oxygen vacancy in amorphous In–Ga–Zn–O (In:Ga:Zn = 1:1:4), 156-atom supercell, sample 5 | HISS + transition-state theory with r2SCAN prefactors (remark: a learned potential made the glass; not checked against measurements; the highest saddle's energy is only estimated; corrected for the glass's own relaxation) | log10 of the defect diffusion coefficient in cm²/s for charge state +2 at 100 °C -21.3 | log10 of the defect diffusion coefficient in cm²/s for charge state +2 at 200 °C -17.1 | log10 of the defect diffusion coefficient in cm²/s for charge state +2 at 300 °C -14.4 | log10 of the defect diffusion coefficient in cm²/s for charge state +2 at 400 °C -12.5
zinc blende Si0.5Ge0.5 (F-43m), P_Si-V_Si pair, ordered alloy, q = 0, S = 1/2, approximately C1 symmetry | DD-PBE0 on HSE06 geometries (remark: the ground state is unsure) | net unpaired spin on all germanium atoms combined 0.64 electrons | net unpaired spin on all phosphorus atoms combined 0.00 electrons | net unpaired spin on all silicon atoms combined 0.36 electrons